Computed values

## bare Ru(0001) slab, trimethylaluminium adsorbed on a full inhibitor layer of butanethiol (bound by BuSH → C4H9S* + ½ H2; 5.7 per nm²), less one molecule per cell,, 1.57 nm² supercell
r2SCAN+rVV10 results
remark: not checked against measurements
adsorption energy for molecular (undissociated) adsorption, negative if favourable: -0.42 eV

## Ba-doped polar orthorhombic Hf0.5Zr0.5O2 (Pca2₁) with Ba on 9.38% of cation sites and charge-compensating vacancies on 4.69% of O sites, zero pressure, one Zr15Hf14Ba3O61 SQS
r2SCAN+rVV10 results
remark: not checked against measurements; a more distorted form of the stress-free polar phase is lower
bulk modulus (Voigt–Reuss–Hill average): 181 GPa
isotropic aggregate shear modulus, (G_V + G_R)/2: 79 GPa

## clean Si(100)-p(2×2) with buckled dimers, P atom (bonded to 3 H, and to Si of the surface) of intact adsorbed PH3, adsorbed at an areal density of 0.85/nm²
r2SCAN+rVV10 results
bond length d(P-H): 1.41 Å
adsorbate–surface P–Si bond length: 2.29 Å
height h above the top non-H atom of the adsorbate-free slab: 1.5 Å

## *CH3CH(CH3)NC(CH3)NC(CH2)CH3 → *CH3CH(CH3)NC(CH3)NC(CH)CH3 + *H on the Al/Ni-terminated NiAl(110) facet
optB88-vdW//rev-vdW-DF2 results
remark: not checked against measurements
Δ_rE for separately adsorbed species: -0.14 eV

## HZO (HfZrO4) (space group #7), (V_O–N_O) defect complex, polar orthorhombic phase, Hf and Zr in alternate (001) planes, charge 0, spin 1/2, on the O site with 1 Hf and 2 Zr at a mean 2.11 Å and the O site with 2 Hf and 2 Zr at a mean 2.19 Å, about C1 symmetry, nucleus: Zr with 5 O at 2.04 to 2.26 Å and 1 N at 2.07 Å, 3.93 Å from the atom with the most spin
DD-PBE0 on HSE06 geometries results
remark: the isotropic part is numerically unsure by about 3 MHz; the isotropic part lacks core polarization
⁹¹Zr isotropic hyperfine coupling constant: -14.0 MHz

## the aqueous cleavage of the Si-O bond of SiF3-OSi(OH)3 (a cluster model of SiO2) by HF with H3PO4, 3 further explicit waters, etchant at 1 mol/L, its parts already together, associative path
ωB97M-V/SMD//B3LYP-D4 results
remark: this method missed its lab check
Gibbs free energy of the reactant complex relative to the separated reactants at 25 °C: 28.5 kJ mol⁻¹
G_rel of the Si–F bond-forming, H-transfer transition state TS1 (25 °C, zero at separated reactants): 34.6 kJ mol⁻¹
ΔG of the first intermediate (adduct) vs. separated reactants at 25 °C: 4.3 kJ mol⁻¹
G(TS2) − ΣG(isolated reactants) for the Si–O bond-forming step at 25 °C: 26.0 kJ mol⁻¹
ΔG(separated reactants → adduct Int2) at 25 °C: 10.2 kJ mol⁻¹
relative free energy ΔG of the adduct INT3 at 25 °C with the separated reactants as reference: 11.9 kJ mol⁻¹

## metallic rhodium (Rh) (space group #225), [011]-oriented step edge on the (100) face, obtained from the unreconstructed stepped (7 -1 1) surface with single-layer steps and 9.3 Å terraces
RPBE on rescaled PBEsol geometries results
remark: such dipoles came out smaller than the few measured ones
dipole moment per step-edge period μ_step (positive for a work function decrease): 0.093 D

## InGaZnO4 (amorphous, low density, 5.53 g/cm³), O atom (bonded to 3 Ga; 3.03 Å from the defect) at interstitial H (charge -1; as a hydroxyl; nearest metals Ga at 2.4 Å, Zn at 2.5 Å, Zn at 2.5 Å, Zn at 2.9 Å and Ga at 3.1 Å)
LAK on r2SCAN geometries results
remark: such values missed their lab check; a learned potential made the glass; it may ionize in a larger cell; metals trap two of the electrons, and in HSE06 such forms are almost never as stable as charge +1; includes a lasting rearrangement of the glass
nuclear quadrupole coupling constant C_Q of ¹⁷O: 5.19 MHz

## gaseous AsH2(SiH3), name: (silyl)arsine
ωB97M-V//ωB97X-D3(BJ) results
remark: not checked against measurements; the ion is at best metastable
AEA: -0.45 eV
VDE of the anion: 0.78 eV

## isolated neutral Ge–Cd atom pair, energies in the center-of-mass system, collision at zero impact parameter, lowest state found
scalar-relativistic ωB97M-V results
remark: not checked against measurements
r_min(E = 1000 eV): 0.636 Å
r_min(E = 3000 eV): 0.4587 Å

## SiO2 on the polar faces of GaN, N atom (bonded to 4 Ga at 1.92 to 1.98 Å; 0.7 Å into the GaN from the interface at the N face (000-1) of GaN) in a stack
HSE06 ΔSCF results
remark: atoms' shifts narrowly missed their lab check; one small model of the interface
N 1s core-electron binding energy shift (ΔCEBE), with the GaN interior average set to zero: -0.04 eV

## amorphous In-Ga-Zn-O (In:Ga:Zn = 5:1:6), Zn atom (bonded to 3 O; to 4 O without the defect; 3.64 Å from the defect) at interstitial H (charge -1; as H on metal; nearest metals Zn at 1.7 Å, In at 2.0 Å, In at 2.8 Å, In at 3.0 Å and Zn at 3.1 Å)
HSE06 on r2SCAN geometries results
remark: such values missed their lab check; a learned potential made the glass; usually not the lowest form at this charge
zinc-67 quadrupolar coupling C_Q: 45.1 MHz

## the first transition state in the aqueous oxidation of the Si-Si bond of Si(OSiH3)3-SiH3 (a cluster model of silicon under its native oxide) by peracetic acid, 3 further explicit waters, etchant at 1 mol/L, multistep oxidation; at this point: Si-O forms and H transfer
ωB97M-V/SMD//B3LYP-D4 results
Wiberg index of the scissile Si–Si bond to the leaving group: 0.90
net atomic charge of the silicon centre from intrinsic atomic orbitals: 1.47 e
IAO atomic charge on the departing Si atom: 0.33 e
WBI(Si–O, forming): 0.26

## ionizing collision of an electron with a free TaOF molecule producing TaF + O⁺ + 2e
r2SCAN-D4//ωB97X-D3(BJ) results
remark: not checked against measurements
0 K thermochemical limit for the reaction: 21.97 eV

## monoclinic gallia, N_O, charge 0, spin 1/2, on the O site with 3 Ga at a mean 1.87 Å, about Cs symmetry, nucleus: N with 3 Ga at 1.88 to 1.96 Å, part of the defect and with the most spin
PBEsol on HSE06 geometries results
¹⁴N isotropic hyperfine coupling constant: 25.4 MHz
b(¹⁴N) in A∥ = a + 2b: 37.3 MHz
¹⁴N NQCC: 3.52 MHz
net unpaired spin inside the atomic Voronoi polyhedron: 0.799 electrons

## a-In-Ga-O (In:Ga = 3:1) containing an O_i defect, site optimized at q = 0 to a peroxide unit, with In neighbors 2.09 and 2.23 Å from one O and 2.20 and 2.22 Å from the other
r²SCAN results
remark: a learned potential made the glass; not checked against measurements, and a related check on crystals missed; a single hole may be bound too weakly; one site in one model
effective correlation energy U: -0.35 eV